Boltzmann equation in the hybrid HSE06 gives zincblende zinc sulfide a κ_C/(κ_P + κ_C) at 300 K (phonon BTE, HSE06) of 1.00 %, a κ_L anisotropy (max/min) at 300 K from the HSE06 phonon BTE of 1.00, a lowest principal lattice thermal conductivity (LTC) at 300 K from an HSE06 phonon BTE calculation of 35.36 W m-1 K-1, a HSE06-BTE average phonon linewidth normalized by frequency at 300 K of 1.90 % and a directionally averaged HSE06 κ_L at 300 K of 35.4 W m-1 K-1. In experiments on it, the thermal conductivity is 27 W/(m K) (cubic, single crystal, undoped).

Boltzmann equation in the hybrid HSE06 predicts that La2SnSe [I41/amd] has a κ_C/(κ_P + κ_C) at 300 K (phonon BTE, HSE06) of 2.25 % and a HSE06-BTE average phonon linewidth normalized by frequency at 300 K of 0.74 %.

Boltzmann equation in the hybrid HSE06 gives CuGeAsSe [R3m] a κ_C/(κ_P + κ_C) at 300 K (phonon BTE, HSE06) of 0.65 % and a HSE06-BTE average phonon linewidth normalized by frequency at 300 K of 1.90 %.

Boltzmann equation in the hybrid HSE06 predicts that Gd3InO6 [R-3] has a κ_C/(κ_P + κ_C) at 300 K (phonon BTE, HSE06) of 4.73 % and a HSE06-BTE average phonon linewidth normalized by frequency at 300 K of 1.86 %.